Calculated properties

compound  theory  static dielectric constant κ  experimental value
rhombohedral KNbO3  PBEsol  43.7  KNbO3 (Amm2): static permittivity = 700 (293 K, approximate value)